substitutional C on a Si site at the C54 TiSi$_{2}$(001)/N-terminated wurtzite AlN(000$\bar{1}$) coincidence interface, 0.79 nm² per solute atom, 4:9 coincidence of surface unit cells, 0.1° in-plane rotation, strain in AlN of 2.5% and 1.9%, a-axis shortest and c-axis longest by r2SCAN (remark: not checked against measurements; an idealized interface, with no sites tried inside the AlN; a lower, rearranged form isn't counted; the conductor would break within itself first; the fracture surfaces are metastable) => free-surface segregation energy from its most stable form, off the lattice sites beside an empty Si site, in bulk TiSi2 (negative if bound) (solute on the TiSi2 fracture surface) -2.52 eV